When ZrSe2O6 (P21) is calculated with r2SCAN+rVV10, the V/N is 15.0 Å^3/atom.
We ran r2SCAN meta-GGA on CeCaN2 (I41/amd) and found that its bulk modulus is 130 GPa.
We ran r2SCAN meta-GGA on ZnSi3P2 (I-4m2) (temperature: 300, grain: 20) and found that its phonon thermal conductivity κ_ph in the direction where it is highest, from the Boltzmann equation with r2SCAN at 300 K is 45.58 W/(m·K), its mean κ_lat at 300 K with no phonon–isotope scattering (r2SCAN phonon BTE) is 41.77 W/(m·K), its 4ph scattering rate Γ_4ph normalised by the total rate for heat-carrying modes at 300 K (BTE with r2SCAN force constants) is 6.9 %, its Λ_50 at 300 K (phonon BTE, r2SCAN) is 412.0 nm, its lattice thermal conductivity along the a axis at 300 K from the Boltzmann transport equation with r2SCAN is 45.58 W/(m·K) and its component of the lattice thermal conductivity tensor along b at 300 K (DFT-r2SCAN, BTE) is 45.58 W/(m·K).
We ran AMSET without the carriers' screening of phonons (r2SCAN's bands fitted to HSE06's, with spin-orbit coupling) on CuAu3Ga3AlTe8 (P-4) and found that its POP share of the total hole scattering rate at 600 K (pure crystal) is 95 %, its best-to-worst-axis S²σ ratio at 600 K from AMSET, at the hole concentration that maximises the best-axis S²σ is 1.2, its p-type PF_max (AMSET, best axis, 600 K) is 22.1 μW/(cm K²), its electrical conductivity σ computed with AMSET for 10¹⁹ cm⁻³ hole doping at 600 K is 97 S/cm and its μ_p from AMSET at 600 K and 10¹⁹ holes/cm³ is 60 cm²/Vs.
We ran r2SCAN, of the electrons alone, at long wavelengths on TaScO4 (P21/c) and found that its n_max − n_min is 0.123 and its refractive index is 2.203.
We ran r2SCAN meta-GGA on Zn3Zr5 (Im-3m) and found that its shear modulus is 27.7 GPa and its Young's modulus is 76.1 GPa.
When CuSi2BP4 (I-42m) is calculated with HSE06+D3, of the electrons alone, at long wavelengths, the n_max − n_min is 0.054 and the refractive index is 3.231.
When rock-salt InSe (Fm-3m) is calculated with r2SCAN+rVV10, the transparency bandwidth above the lowest plasmon energy is 0.44 eV, the width of the energy window where the principal components of Re ε differ in sign is 0.00 eV, the chroma is 33, the perceptual lightness L* is 47, the redness (a*) is 3 and the color coordinate b* is -33.
We ran r2SCAN meta-GGA on LuHO (F-43m) and found that its bulk modulus is 146 GPa.
We ran r2SCAN meta-GGA on KPbInMoO6 (R3) and found that its theoretical band gap is 2.50 eV.
When Co20Si3B6 (Fm-3m) is calculated with r2SCAN meta-GGA, the D_calc is 8.01 g/cm^3, the signed distance to the hull of all other phases (positive above) is 41 meV atom⁻¹, the cohesive energy per atom is 5.20 eV atom⁻¹ and the DOS at E_F is 0.63 per eV per atom.
When the (100) face of Os3Bi3O11 (Pn-3) is calculated with r2SCAN meta-GGA, the surface formation energy is 1.02 J/m^2.
We ran strained cells' levels (r2SCAN, without spin-orbit coupling) on InLiSb4 (F222) (temperature: 600, bands: hse06, carriers: electrons, doping: 19) and found that its conduction-band deformation potential is 2.1 eV.
We ran r2SCAN meta-GGA on AlLiGe (P4/nmm) and found that its magnetization M is 0.00 μB per atom.
When Hf3GaN (Cmcm) (spin-orbit: if heavy) is calculated with the Boltzmann equation for a metal (on r2SCAN's electron-phonon coupling, with PBEsol's spin-orbit correction), the intrinsic (phonon-limited) resistivity ρ_e-ph at T = 300 K (r²SCAN plus SOC correction, if any) is 32.69 μΩ·cm, the r2SCAN electron-phonon resistivity at 300 K in the lowest-resistivity direction, including any SOC correction is 16.93 μΩ·cm, the maximum-to-minimum directional resistivity ratio from r2SCAN with any spin-orbit coupling correction is 5.36, the electron λ_mfp (300 K, r2SCAN, any SOC correction applied) is 4.8 nm, the electron Drude lifetime τ_D at T = 300 K from r2SCAN, with spin–orbit correction if any is 9.3 fs and the 300 K resistivity of 8-nm-wide square nanowires from r2SCAN, corrected for spin-orbit interaction where applicable is 22.9 μΩ·cm.
When Mn9Nd7O28 (Pm) is calculated with r2SCAN+U, at 300 K with vibrations, the atomic volume at 300 K with phonon contributions (r2SCAN+U) is 11.79 Å^3/atom.
We ran r2SCAN meta-GGA on LiSc2HfO2N2 (Pmmm) and found that its V/N is 10.7 Å^3/atom.
When TaMo (Cmmm) is calculated with the Boltzmann equation for a metal (on r2SCAN's electron-phonon coupling, with PBEsol's spin-orbit correction), the electron λ_mfp (300 K, r2SCAN, any SOC correction applied) is 13.5 nm, the ρ_ph(300 K) is 7.20 μΩ·cm, the 300 K resistivity of 8-nm-wide square nanowires from r2SCAN, corrected for spin-orbit interaction where applicable is 14.0 μΩ·cm, the electron Drude lifetime τ_D at T = 300 K from r2SCAN, with spin–orbit correction if any is 16.9 fs, the maximum-to-minimum directional resistivity ratio from r2SCAN with any spin-orbit coupling correction is 1.78 and the r2SCAN electron-phonon resistivity at 300 K in the lowest-resistivity direction, including any SOC correction is 5.71 μΩ·cm.
When Na4SrC3N6 (Im-3m) is calculated with r2SCAN meta-GGA, the static relative permittivity is 10.9.
We ran r2SCAN meta-GGA on Ac5HgCI (I4mm) and found that its V/N is 36.0 Å^3/atom.
When BiNb6 (P4/nmm) is calculated with r2SCAN meta-GGA, the V/N is 20.1 Å^3/atom.
When Y2AlTeSeBr3Cl2 (P-1) is calculated with r2SCAN meta-GGA, the V/N is 34.2 Å^3/atom.
We ran r2SCAN meta-GGA on the (010) face of MnCaB4 (Pbam) and found that its surface formation energy is 2.51 J/m^2.
When La2InN3 (Pnma) is calculated with HSE06, on the structure from r2SCAN, of the electrons alone, at long wavelengths, the HSE06 refractive index is 2.773 and the HSE06-calculated refractive-index anisotropy Δn is 0.077.
When VZr11O24 (P1) is calculated with r2SCAN+U, the E_form is -3.71 eV atom⁻¹.
We ran r2SCAN meta-GGA on Al6Zr7C11 (R-3m) and found that its V/N is 12.3 Å^3/atom.
We ran Boltzmann equation in PET-OMat, on a structure that the potential relaxed and DFT didn't on Tb5O4F7 (Pc) (temperature: 300) and found that its MLIP-BTE fraction of phonon thermal conductivity arising from intermode tunneling at 300 K is 28.00 %, its relative contribution of four-phonon processes to the scattering of heat-carrying modes at 300 K, from the Boltzmann transport equation with a machine-learned potential is 5.0 %, its phonon mean free path at which the normalized cumulative κ_L reaches 0.5 (BTE with an MLFF, T = 300 K) is 13.2 nm, its lattice contribution to the a-axis thermal conductivity at 300 K (MLFF + BTE) is 1.60 W/(m·K), its lattice thermal conductivity κ_b at 300 K from BTE calculations with an ML potential is 1.63 W/(m·K) and its c-axis lattice thermal conductivity at 300 K from the Boltzmann transport equation with a machine-learned potential is 2.45 W/(m·K).
When MgYGe (I4/mmm) is calculated with r2SCAN meta-GGA, the bulk modulus is 71 GPa.
When BiGa3InNa3KSb15 (Pm) is calculated with r2SCAN+rVV10, the lattice thermal conductivity along the a axis at 300 K from the Boltzmann transport equation with r2SCAN is 0.36 W/(m·K), the component of the lattice thermal conductivity tensor along b at 300 K (DFT-r2SCAN, BTE) is 1.34 W/(m·K), the Λ_50 at 300 K (phonon BTE, r2SCAN) is 10.6 nm, the mean κ_lat at 300 K with no phonon–isotope scattering (r2SCAN phonon BTE) is 0.69 W/(m·K), the 4ph scattering rate Γ_4ph normalised by the total rate for heat-carrying modes at 300 K (BTE with r2SCAN force constants) is 18.0 % and the phonon thermal conductivity κ_ph in the direction where it is highest, from the Boltzmann equation with r2SCAN at 300 K is 1.34 W/(m·K).
When AlCrGe (Fdd2) (double counting: fixed, bands: r2scan, kelvin: 600) is calculated with r2SCAN+DMFT at 600 K with a fixed double counting, paramagnetic, with an assumed rate for phonons, the dc resistivity ρ at T = 600 K (DMFT) is 261 μΩ·cm.
When SrN2H6Te (Fddd) is calculated with r2SCAN+rVV10, the E_form is -0.66 eV atom⁻¹.
When Be2Ti6BC6 (R-3m) is calculated with DFT (PBEsol), the shear modulus is 180 GPa and the Young's modulus is 434 GPa.